Simulation summary

According to r²SCAN+U+rVV10, the (110) Cl6 Rb2 W1 surface in C2/m (RbCl3-terminated, with W beneath) has a magnetization integrated within the sphere around each topmost W atom of 1.25 Bohr magnetons. According to DFT (r2SCAN), the (130) Ca1 Fe1 O1 Se1 surface in Cmc2_1 (O-terminated, with Fe beneath) has a magnetization integrated within the sphere around each topmost Fe atom of 3.03 Bohr magnetons. According to r²SCAN+U, the (110) surface of Ni3Mo2O8(TeO3) in C2/m (ending in O over Ni, O (out of MoO2), MoO (out of MoO2), O and O) has a magnetization integrated within the sphere around each topmost Ni atom of 1.63 Bohr magnetons. According to DFT (r2SCAN), the (11-1) Fe1 S8 Ti4 surface in C2/m (terminated by 2 S, with 2 Ti beneath) has a magnetization integrated within the sphere around each topmost Fe atom of 3.35 Bohr magnetons.